MS0 predicts that an isolated sheet of Mo2WSe4Te2 (remark: doubtful) has an ionisation energy of 5.51 eV.
r2SCAN predicts that In2Ni6N (Fm-3m) has an atomic volume of 11.9 Å³/atom.